Simulation summary

When tetragonal Cd1 F4 Rb2 (space group I4/mmm) is calculated with PBEsol, the calculated electronic band gap is 3.82 eV.
We ran PBEsol+SOC on cubic Pd1 Sb1 V1 (space group F-43m) (at p = 2.5 GPa) and found that its electronic DOS in a window of about ±0.2 eV centered on the Fermi energy is 1.207 states/eV per atom, its largest local spin magnetic moment μ_spin is 1.910 μ_B and its maximum absolute local orbital moment is 0.022 μ_B.
We ran r2SCAN on tetragonal Ba1 Ca1 Mg1 (space group I4mm) and found that its density is 2.642 g/cm3, its mean NN distance is 3.550 Å, its unit-cell edge length a is 4.183 Å, its unit cell dimension c is 14.49 Å and its ⟨d_NN⟩ (Mg site, 12-fold coordination) is 3.801 Å.
When GaAlBiSb (space group Cc) is calculated with PET-OMat-S (machine-learned potential) (remark: without LO-TO splitting), the highest optical phonon frequency at Γ is 295 cm⁻¹.
We ran GLLB-SC on hexagonal ordered Si0.5Ge0.5 (space group P-6m2) (biaxial ε_∥ = +1%, (0001) plane) and found that its calculated minimum direct energy gap is 0.761 eV.
When NbWTiC3 (space group P3m1) is calculated with PET-MAD-S 1.6 (machine-learned potential), the mean atomic volume is 13.4 A^3/atom.
When rhombohedral Ba1 Mg1 O8 S2 (space group R-3) is calculated with SevenNet-0+D3(BJ) (machine-learned potential), the mean atomic volume is 12.8 A^3/atom.
When ScSnSbTe4 (space group R3m) (-1% uniaxial strain along [0001]) is calculated with r2SCAN+rVV10, the strain energy per atom is 0.423 meV/atom and the σ (uniaxial, tension positive) is -0.447 GPa.
We ran r2SCAN on RbAgPbF6 (space group P312) and found that its conduction-band effective mass is 0.98 mₑ.
We ran PET-OMAD-S+D3(BJ) (machine-learned potential) on monoclinic Br6 Cs1 In2 Rb1 (space group Cm) and found that its ΔE_f is -1.40 eV per atom.
When orthorhombic Al7 Ir1 (space group Cmmm) is calculated with HSE06, the calculated electronic band gap is 0.00 eV.
When Pd3Mg (space group R-3m) is calculated with AM05, the mean atomic volume is 14.9 A^3/atom.
When tetragonal Cl1 F5 Sn2 (space group I4mm) is calculated with evGW0@PBEsol, the calculated electronic band gap is 5.08 eV.
When cubic Ag1 La1 Ni4 (space group F-43m) is calculated with PET-OMat-S (machine-learned potential), the polycrystalline shear modulus in the Voigt-Reuss-Hill approximation is 43.45 GPa, the polycrystalline Young's modulus (Hill) is 116.3 GPa, the C11 is 168.8 GPa, the C12 is 95.49 GPa, the C44 is 48.70 GPa and the Poisson's ratio (Voigt–Reuss–Hill average) is 0.338.
We ran r2SCAN on Ta4Ru3 (space group P6/mmm) and found that its ΔE_f is -0.17 eV per atom.
We ran PET-OMAD-S+D3(BJ) (machine-learned potential) on tetragonal O6 Pb1 Sn1 Ti2 (space group I4mm) (remark: doubtful: it relaxed to a cell whose proportions differ from the given one's by over 8%) and found that its mean atomic volume is 12.2 A^3/atom.